Ir6CoGa5 (space group Immm), (001) surface, 6.4 Å film; r²SCAN; DOS spin polarization near EF -4.92 %
Cd4HgS4Te (space group Cm); DFT-LDA (remark: doubtful: the gap is so narrow that the bands may be crossed or inverted); calculated smallest direct gap 0.105 eV
BaZn2Al (space group R-3m), (11-20) surface, 8.8 Å film; HSE12s (remark: doubtful: it includes the strain energy of another functional's geometry); surface formation energy 0.62 J m⁻²
chalcopyrite GaAlAs2, neutral Ga_Al defect, 40-atom cell; r²SCAN; mean radial shift ⟨Δr⟩ of the defect's first neighbours (negative if inward) 0.001 angstrom; maximum atomic displacement in the host lattice 0.003 angstrom
Ti3RhPt2, slab model of the (110) surface, about 8 Å thick ({110} on the underlying tetragonal axes); HISS; density of states within about 0.2 eV of the Fermi energy 0.729 states/eV per atom
PdAu2Al6 (space group C2/m), neutral v_Au defect, 45-atom cell; r²SCAN; mean radial shift ⟨Δr⟩ of the defect's first neighbours (negative if inward) -0.098 angstrom; maximum atomic displacement in the host lattice 0.126 angstrom
Ti2NbPd (space group P4/mmm), neutral v_Nb defect, 32-atom cell, from the pure elements; mBEEF (remark: doubtful: it includes the strain energy of another functional's geometry); E_f 2.59 eV
chalcopyrite CuGaTe2 (space group I-42d), Se substituting for Cu, 1 in 16; r2SCAN+rVV10; M_tot per cell 1 Bohr magnetons; highest spin moment of any atom 0.329 Bohr magnetons